Calculated properties

monoclinic MgSc2Br6 (C2/m), 2D form, N = 2 layers by DFT-r2SCAN -> WF 3.64 eV
rhombohedral HfSe2 (R-3m) by SCAN (remark: doubtful: it includes the strain energy of another functional's geometry) -> formation energy per atom -1.47 eV/atom
orthorhombic La4RuCu3 (Pmm2) by DFT-PBEsol -> density of states within about 0.4 eV of the Fermi energy 0.878 states/eV per atom
orthorhombic Nb2IrPdSi2 (Pmc21) by DFT-r2SCAN -> density of states within about 0.4 eV of the Fermi energy 0.466 states/eV per atom
orthorhombic HfTa2C2 (Immm) by DFT-PBEsol -> formation energy per atom -0.75 eV/atom
orthorhombic Ti5Cu (Cmmm) by HSE12 -> calculated energy gap 0.00 eV
hexagonal Sc5Si3 (P63/mcm) by AM05 -> density of states within about 0.4 eV of the Fermi energy 0.694 states/eV per atom
trigonal EuMg2Sb2 (P-3m1), As atom occupying a Sb lattice site, 8.33% As doping by DFT-HSE06 -> density of states within about 0.4 eV of the Fermi energy 0.003 states/eV per atom, cell spin magnetic moment 42 μB, maximum site-projected spin moment 6.997 μB
YAg8 (I4/mmm), (110) surface, 12.4 Å film by SCAN+rVV10 -> WF 4.20 eV
tetragonal WZnAl2 (I-4m2), Mo atom occupying a W lattice site, 1 out of 9 by PET-OMAD-S (machine-learned potential) -> substitution energy E_sub -0.65 eV
tetragonal Ti2Rh (I4/mmm), Si atom occupying a Ti lattice site, 1 out of 18 by DFT-PBEsol -> substitution energy E_sub -0.65 eV
rhombohedral IrAlF6 (R-3), Mn atom occupying an Ir lattice site, 1 out of 4 by DFT-HSE06 -> calculated largest eigenvalue gap in the neighborhood of the Fermi level 2.628 eV, calculated ε(lowest unoccupied) − ε(highest occupied) 0.788 eV, cell spin magnetic moment 4 μB, maximum site-projected spin moment 3.799 μB